compound  case  functional  remark  result
the aqueous cleavage of the Si-N bond of Si(NHSiH3)(OH)2-NHSiH3 (a cluster model of silicon nitride) by OH⁻ with N(CH3)4⁺  3 further explicit waters, etchant at 1 mol/L, its parts already together, associative path  r²SCAN-D4/SMD//B3LYP-D4  this method missed its lab check; ωB97M-V's Si-N barriers are far below those from measured etch rates  Gibbs energy barrier at 25 °C (largest rise from the reactants or any minimum reached first) 56.4 kJ/mol; log10 of the Eyring rate per bond in s⁻¹ (25 °C, 1 mol/L of preassociated etchant) 2.9
oxidation of the Si-C bond of Si(OH)2F-CH3 (model cluster, low-k organosilicate) by aqueous PAA  3 additional explicit waters, etchant concentration 1 mol L⁻¹, via a stepwise oxidation mechanism, not the lowest route located  r²SCAN-D4/SMD//B3LYP-D4  this method missed its lab check  Gibbs energy barrier at 25 °C (largest rise from the reactants or any minimum reached first) 93.9 kJ/mol
the aqueous oxidation of the Si-Si bond of Si(OH)3-SiH2BH3⁻ (a cluster model of boron-doped silicon) by peracetic acid  3 further explicit waters, etchant at 1 mol/L, an alternative to the lowest path found, one-step oxidation  LC-ωPBE-D3(BJ)/SMD//B3LYP-D4  this method missed its lab check  Gibbs energy barrier at 25 °C (largest rise from the reactants or any minimum reached first) 108.1 kJ/mol
water-induced Si–Si bond scission in the Si(OH)3-Si(SiH3)3 cluster model of silicon in aqueous solution  neat H₂O, associative path, 3 added explicit H₂O  ωB97M-V/C-PCM//B3LYP-D4  this method missed its lab check  Gibbs energy barrier at 25 °C (largest rise from the reactants or any minimum reached first) 72.1 kJ/mol; log10 of the Eyring rate per bond in s⁻¹ (25 °C, in pure water) 0.2
aqueous-phase Si–O bond cleavage of Si(NH2)2(OH)–OSiH3 (silicon oxynitride cluster) by OH⁻ in the presence of N(CH3)4⁺  explicit solvation by 3 extra waters, 1 molar etchant in preassociated form, associative channel  ωB97M-V/C-PCM//B3LYP-D4  this method missed its lab check  Gibbs energy barrier at 25 °C (largest rise from the reactants or any minimum reached first) 43.5 kJ/mol; log10 of the Eyring rate per bond in s⁻¹ (25 °C, 1 mol/L of preassociated etchant) 5.2
cleavage of Hf–O in Hf(OH)3–OAl(OH)2(H2O) by HF2⁻ (aq.), doped or mixed HfO2 cluster model  3 additional explicit water molecules, 1 M etchant, pathway in which the metal first binds the incoming group  PBE0-D3(BJ)/SMD//B3LYP-D4  this method missed its lab check; the metal has fewer neighbors than in many solids, so may react far more easily than its film; the metal may hold too few waters; ωB97M-V's barriers on metals are below measured ones; forms with a further bridge, which can be much lower, were left out  Gibbs energy barrier at 25 °C (largest rise from the reactants or any minimum reached first) 43.3 kJ/mol; log10 of the Eyring rate per bond in s⁻¹ (25 °C, 1 mol/L of etchant) 5.2
cleavage of the Ta–O bond by H3PO4 in water for the TaO(OH)2-OTaO(OH)2 cluster model of Ta2O5  explicit solvation +1 H₂O, etchant 1 mol·L⁻¹, initial binding of the incoming group at the metal  r²SCAN-D4/SMD//B3LYP-D4  this method missed its lab check; the metal has fewer neighbors than in many solids, so may react far more easily than its film; the metal may hold too few waters; ωB97M-V's barriers on metals are below measured ones; forms with a further bridge, which can be much lower, were left out  Gibbs energy barrier at 25 °C (largest rise from the reactants or any minimum reached first) 59.9 kJ/mol; log10 of the Eyring rate per bond in s⁻¹ (25 °C, 1 mol/L of etchant) 2.3
splitting of the silicon model compound Si(SiH3)F2-SiH3 at the Si-Si bond by the OH⁻ anion in water  2 additional explicit waters, etchant concentration 1 mol/L, associative mechanism, alternative to the lowest-energy path located  r²SCAN-D4/SMD//B3LYP-D4  this method missed its lab check; rough, as a constrained structure stands in for a saddle  Gibbs energy barrier at 25 °C (largest rise from the reactants or any minimum reached first) 42.4 kJ/mol
breaking of the Si-O bond in a cluster model of SiO2, SiF3-OSiH3, on reaction with F⁻ in the aqueous phase  1 further explicit water, 1 mol/L etchant, associative path other than the lowest one found  LC-ωPBE-D3(BJ)/SMD//B3LYP-D4  this method missed its lab check; rough, as a constrained structure stands in for a saddle; with so few waters the barrier may be far off  Gibbs energy barrier at 25 °C (largest rise from the reactants or any minimum reached first) 78.4 kJ/mol
the aqueous cleavage of the Si-Cl bond of Si(SiH3)3-Cl (a cluster model of silicon after a halogen's etch) by HF  6 further explicit waters, etchant at 1 mol/L, associative path  PBE0-D3(BJ)/SMD//B3LYP-D4  this method missed its lab check; rough, as its top isn't a saddle  Gibbs energy barrier at 25 °C (largest rise from the reactants or any minimum reached first) 38.5 kJ/mol; log10 of the Eyring rate per bond in s⁻¹ (25 °C, 1 mol/L of etchant) 6.0
Si–O bond-breaking reaction between H2O and the organosilicate low-k model compound Si(CH3)(OH)2-OH in the aqueous phase  neat H₂O, associative path, 3 added explicit H₂O  DLPNO-CCSD(T)/CBS//B3LYP-D4 plus ωB97M-V/SMD solvation  this method missed its lab check  Gibbs energy barrier at 25 °C (largest rise from the reactants or any minimum reached first) 122.4 kJ/mol; log10 of the Eyring rate per bond in s⁻¹ (25 °C, in pure water) -8.7
HfF3-OSi(OH)3 (cluster model of hafnium silicate) undergoing acid hydrolysis of its Hf-O bond by H3O⁺ in water  3 extra explicit H2O, [etchant] = 1 M, hydrolysis pathway  r²SCAN-D4/SMD//B3LYP-D4  this method missed its lab check; B3LYP-D4 and ωB97M-V disagree, so the saddle may be misplaced; the metal has fewer neighbors than in many solids, so may react far more easily than its film; the metal may hold too few waters; ωB97M-V's barriers on metals are below measured ones; forms with a further bridge, which can be much lower, were left out  Gibbs energy barrier at 25 °C (largest rise from the reactants or any minimum reached first) 18.1 kJ/mol; log10 of the Eyring rate per bond in s⁻¹ (25 °C, 1 mol/L of etchant) 9.6
Si-C scission in SiF3-CH2NH2 by H3O⁺-mediated hydrolysis in water, modelling a low-k film before or after plasma exposure  plus 3 explicit H2O, etchant conc. 1 M, proceeding associatively  r²SCAN-D4/SMD//B3LYP-D4  this method missed its lab check  Gibbs energy barrier at 25 °C (largest rise from the reactants or any minimum reached first, even off the path) 115.9 kJ/mol; log10 of the Eyring rate per bond in s⁻¹ (25 °C, 1 mol/L of etchant) -7.5
Ge-Ge scission by HF2⁻(aq) (Ge model cluster: GeH2(GeH3)-GeH3)  1 explicit waters beyond the reactants, c(etchant) = 1 mol/L, direct, no adduct  ωB97M-V/C-PCM//B3LYP-D4  this method missed its lab check; a lower path may exist; with so few waters the barrier may be far off; ωB97M-V's barriers for Ge and SiGe are far above those from measured etch rates  Gibbs energy barrier at 25 °C (largest rise from the reactants or any minimum reached first) 147.6 kJ/mol; log10 of the Eyring rate per bond in s⁻¹ (25 °C, 1 mol/L of etchant) -13.1
wet-chemical Ge-Si bond oxidation in SiGe (Ge(SiH3)3-SiH3 cluster) by aqueous H2O2 containing NH3  nonconcerted oxidation, 3 additional explicit H₂O, 1 M preformed etchant complex  LC-ωPBE-D3(BJ)/SMD//B3LYP-D4  this method missed its lab check; ωB97M-V's barriers for Ge and SiGe are far above those from measured etch rates  Gibbs energy barrier at 25 °C (largest rise from the reactants or any minimum reached first) 103.0 kJ/mol; log10 of the Eyring rate per bond in s⁻¹ (25 °C, 1 mol/L of preassociated etchant) -5.3
breaking of the Si-Ge bond in a cluster model of SiGe, SiF3-Ge(GeH3)3, on reaction with F⁻ in the aqueous phase  plus 3 explicit H2O, etchant conc. 1 M, proceeding associatively  PBE0-D3(BJ)/SMD//B3LYP-D4  this method missed its lab check; rough, as its top isn't a saddle; ωB97M-V's barriers for Ge and SiGe are far above those from measured etch rates  Gibbs energy barrier at 25 °C (largest rise from the reactants or any minimum reached first) 36.8 kJ/mol; log10 of the Eyring rate per bond in s⁻¹ (25 °C, 1 mol/L of etchant) 6.3
Ge–O bond cleavage in GeH(SiH3)2-OH (a cluster model of SiGe) by HF2⁻ in aqueous solution  3 additional explicit waters, etchant concentration 1 mol/L, associative mechanism, alternative to the lowest-energy path located  ωB97M-V/SMD//B3LYP-D4  this method missed its lab check; rough, as a constrained structure stands in for a saddle  Gibbs energy barrier at 25 °C (largest rise from the reactants or any minimum reached first) 53.3 kJ/mol
Si–O bond scission in aqueous SiF3-OSi(OH)2F, a molecular model of SiO2, by H2O with the aid of H3PO4  plus 3 explicit H2O, etchant conc. 1 M, proceeding associatively  r²SCAN-D4/SMD//B3LYP-D4  this method missed its lab check; rough, as its top isn't a saddle  Gibbs energy barrier at 25 °C (largest rise from the reactants or any minimum reached first, even off the path) 36.4 kJ/mol; log10 of the Eyring rate per bond in s⁻¹ (25 °C, 1 mol/L of etchant) 6.4
aqueous cleavage of the B-O bond of [BF3-OSiH3]⁻ (a cluster model of borosilicate glass) by water (helped by H3PO4)  explicit solvation by 3 extra waters, 1 molar etchant, direct channel, not via an adduct  LC-ωPBE-D3(BJ)/SMD//B3LYP-D4  this method missed its lab check  Gibbs energy barrier at 25 °C (largest rise from the reactants or any minimum reached first) 138.1 kJ/mol; log10 of the Eyring rate per bond in s⁻¹ (25 °C, 1 mol/L of etchant) -11.4
aqueous reaction Si(NH2)2(OH)-NHSiH3 + HF2⁻ (Si–N scission, SiN_x cluster model)  4 additional explicit waters, etchant concentration 1 mol/L, associative mechanism, alternative to the lowest-energy path located  ωB97M-V/SMD//B3LYP-D4  this method missed its lab check; ωB97M-V's Si-N barriers are far below those from measured etch rates  Gibbs energy barrier at 25 °C (largest rise from the reactants or any minimum reached first) 84.9 kJ/mol
solution-phase oxidation by HO2⁻ of the Si–Ge linkage in SiH2(GeH3)–GeH3 (a cluster mimicking SiGe, with water as solvent)  stepwise oxidation mechanism, 6 additional explicit waters, etchant concentration 1 mol/L  ωB97M-V/SMD//B3LYP-D4  this method missed its lab check; ωB97M-V's barriers for Ge and SiGe are far above those from measured etch rates  Gibbs energy barrier at 25 °C (largest rise from the reactants or any minimum reached first) 56.7 kJ/mol; log10 of the Eyring rate per bond in s⁻¹ (25 °C, 1 mol/L of etchant) 2.9; log10 of the second-order Eyring rate constant per bond in L mol⁻¹ s⁻¹ (25 °C, dilute limit) 2.9
the aqueous cleavage of the Si-N bond of Si(OSiH3)3-NHSiH3 (a cluster model of silicon oxynitride) by H2F3⁻  3 further explicit waters, etchant at 1 mol/L, associative path  PBE0-D3(BJ)/SMD//B3LYP-D4  this method missed its lab check; ωB97M-V's Si-N barriers are far below those from measured etch rates  Gibbs energy barrier at 25 °C (largest rise from the reactants or any minimum reached first) 60.0 kJ/mol; log10 of the Eyring rate per bond in s⁻¹ (25 °C, 1 mol/L of etchant) 2.3
reaction of the F⁻ anion with the silicon nitride model compound SiF3-N(SiH3)2 to break the Si–N bond under aqueous conditions  no added explicit waters, c(etchant) = 1 mol dm⁻³, via an associative pathway  LC-ωPBE-D3(BJ)/SMD//B3LYP-D4  this method missed its lab check; rough, as its top isn't a saddle; with so few waters the barrier may be far off; ωB97M-V's Si-N barriers are far below those from measured etch rates  Gibbs energy barrier at 25 °C (largest rise from the reactants or any minimum reached first) 178.3 kJ/mol; log10 of the Eyring rate per bond in s⁻¹ (25 °C, 1 mol/L of etchant) -18.4
the aqueous cleavage of the Si-C bond of SiF3-C6H5 (a cluster model of a low-k film, as made or after a plasma) by HF  3 further explicit waters, etchant at 1 mol/L, associative path  PBE0-D3(BJ)/SMD//B3LYP-D4  this method missed its lab check  Gibbs energy barrier at 25 °C (largest rise from the reactants or any minimum reached first) 109.5 kJ/mol; log10 of the Eyring rate per bond in s⁻¹ (25 °C, 1 mol/L of etchant) -6.4
the aqueous cleavage of the Si-Ge bond of SiH2(GeH3)-GeH3 (a cluster model of SiGe) by F⁻  no further explicit waters, etchant at 1 mol/L, associative path  ωB97M-V/C-PCM//B3LYP-D4  this method missed its lab check; rough, as its top isn't a saddle; with so few waters the barrier may be far off; ωB97M-V's barriers for Ge and SiGe are far above those from measured etch rates  Gibbs energy barrier at 25 °C (largest rise from the reactants or any minimum reached first) 31.4 kJ/mol; log10 of the Eyring rate per bond in s⁻¹ (25 °C, 1 mol/L of etchant) 7.3
Ge–Ge bond cleavage in GeH2(OH)-GeH3 (Ge cluster model) by H2O, assisted by H3PO4, in aqueous solution  explicit solvation by 3 extra waters, 1 molar etchant, direct channel, not via an adduct  LC-ωPBE-D3(BJ)/SMD//B3LYP-D4  this method missed its lab check; ωB97M-V's barriers for Ge and SiGe are far above those from measured etch rates  Gibbs energy barrier at 25 °C (largest rise from the reactants or any minimum reached first) 166.9 kJ/mol; log10 of the Eyring rate per bond in s⁻¹ (25 °C, 1 mol/L of etchant) -16.5
oxidative attack of H2O2 on the Si–Si bond of Si(OH)3–SiH2OH (a cluster representing silicon) in water  stepwise oxidation mechanism, 3 additional explicit waters, etchant concentration 1 mol/L  LC-ωPBE-D3(BJ)/SMD//B3LYP-D4  this method missed its lab check  Gibbs energy barrier at 25 °C (largest rise from the reactants or any minimum reached first) 120.6 kJ/mol; log10 of the Eyring rate per bond in s⁻¹ (25 °C, 1 mol/L of etchant) -8.3
Si–C cleavage reaction Si(OH)2F–CH3 + 2 HF in water (cluster model of low-k OSG)  explicit solvation by 3 extra waters, 1 molar etchant in preassociated form, associative channel  ωB97M-V/C-PCM//B3LYP-D4  this method missed its lab check; B3LYP-D4 and ωB97M-V disagree, so the saddle may be misplaced  Gibbs energy barrier at 25 °C (largest rise from the reactants or any minimum reached first) 143.9 kJ/mol; log10 of the Eyring rate per bond in s⁻¹ (25 °C, 1 mol/L of preassociated etchant) -12.4
breaking of the Mo-O bond in a cluster model of MoO3, MoO2(OH)-OMoO2OH, on reaction with F⁻ in the aqueous phase  explicit solvation +1 H₂O, etchant 1 mol·L⁻¹, initial binding of the incoming group at the metal  LC-ωPBE-D3(BJ)/SMD//B3LYP-D4  this method missed its lab check; the metal has fewer neighbors than in many solids, so may react far more easily than its film; the metal may hold too few waters; with so few waters the barrier may be far off; ωB97M-V's barriers on metals are below measured ones; forms with a further bridge, which can be much lower, were left out  Gibbs energy barrier at 25 °C (largest rise from the reactants or any minimum reached first) 35.7 kJ/mol; log10 of the Eyring rate per bond in s⁻¹ (25 °C, 1 mol/L of etchant) 6.5
the aqueous cleavage of the Si-N bond of Si(NHSiH3)2(OH)-NHSiH3 (a cluster model of silicon nitride) by water (helped by acetic acid)  3 further explicit waters, etchant at 1 mol/L, an alternative to the lowest path found, associative path  r²SCAN-D4/SMD//B3LYP-D4  this method missed its lab check; ωB97M-V's Si-N barriers are far below those from measured etch rates  Gibbs energy barrier at 25 °C (largest rise from the reactants or any minimum reached first) 58.4 kJ/mol
solution-phase oxidation of the Si-Si linkage of Si(OH)3-Si(SiH3)(GeH3)2 (a molecular cluster representing SiGe) by CH3C(O)OOH in water  stepwise oxidation mechanism, 3 additional explicit waters, etchant concentration 1 mol/L  LC-ωPBE-D3(BJ)/SMD//B3LYP-D4  this method missed its lab check  Gibbs energy barrier at 25 °C (largest rise from the reactants or any minimum reached first) 85.0 kJ/mol; log10 of the Eyring rate per bond in s⁻¹ (25 °C, 1 mol/L of etchant) -2.1
cleavage of the Zn–O bond in the Zn(OH)(H2O)2–OZn(OH)(H2O)2 cluster (a model of In, Ga, Zn or Sn oxide, e.g. IGZO or ITO) by aqueous H2PO4⁻  with 3 more explicit water molecules and 1 mol dm⁻³ etchant, entering group attaches to the metal first, not the most favourable route found  r²SCAN-D4/SMD//B3LYP-D4  this method missed its lab check; the metal has fewer neighbors than in many solids, so may react far more easily than its film; the metal may hold too few waters; ωB97M-V's barriers on metals are below measured ones; forms with a further bridge, which can be much lower, were left out  Gibbs energy barrier at 25 °C (largest rise from the reactants or any minimum reached first) 18.5 kJ/mol